First-principles data

trigonal Sr$_{6}$V$_{5}$MoO$_{18}$ (space group P-3m1), wavelength: 633, thickness: 10
functional: DFT (r2SCAN)
redness (a*): 8
yellowness (b*): -20
metric chroma (C*): 22
flat-surface solar absorptance: 61 %
daylight transmittance at a film thickness of 10 nm: 94 %
spectrally averaged (400–700 nm) volume-normalised absorption of a small nanosphere in water: 6.1 μm² per μm³

SrY5P2S4 (space group P-3m1), wavelength: 633, thickness: 10
functional: DFT (PBEsol)
redness (a*): -9
yellowness (b*): -15
metric chroma (C*): 17
flat-surface solar absorptance: 49 %
daylight transmittance at a film thickness of 10 nm: 76 %
hyperbolic bandwidth: 0.00 eV